DFT results

* h-BN, complex of N on the B site and a vacancy on the B sublattice, defect charge +1, spin quantum number S = 1, quasi-C2v symmetry, lattice fixed at experiment: r2SCAN on HSE06 geometries net spin magnetization summed over all B sites 0.29 electrons, net spin magnetization summed over all N sites 1.71 electrons
* Si2N2O (Cmc2_1), complex of B at the Si position and P at the Si position, q = -1, S = 1/2, approximately C1 symmetry: PBEsol on HSE06 geometries (remark: this charge is never the stable one) net spin magnetization summed over all B sites 0.06 electrons, net spin magnetization summed over all N sites 0.28 electrons, net spin magnetization summed over all O sites 0.14 electrons, net spin magnetization summed over all P sites 0.39 electrons, net spin magnetization summed over all Si sites 0.14 electrons
* β-SiC, complex of B at the Si position and B at the Si position, 3C phase, -1 charge state, spin-1/2 state, near-Cs symmetry: r2SCAN on HSE06 geometries net spin magnetization summed over all B sites 0.04 electrons, net spin magnetization summed over all C sites 0.90 electrons, net spin magnetization summed over all Si sites 0.06 electrons
* cubic diamond (C), complex of a substitutional B impurity and a substitutional N impurity, -1 charge state, S = 1/2, symmetry close to Cs: PBEsol on HSE06 geometries net spin magnetization summed over all B sites 0.00 electrons, net spin magnetization summed over all C sites 0.80 electrons, net spin magnetization summed over all N sites 0.20 electrons